Q: What does r2SCAN on HSE06 geometries give for the (N_O + C_Si) complex in low quartz (SiO2) (charge 0, spin 1/2, about C1 symmetry, nucleus: O with 2 Si at 1.61 Å, 2.74 Å from the atom with the most spin) (remark: in a test radical the isotropic part was over 25% off the all-electron value)?
A: The isotropic ¹⁷O hyperfine coupling a is -4.55 MHz and the axial ¹⁷O hyperfine coupling b (A∥ = a + 2b) is -5.97 MHz.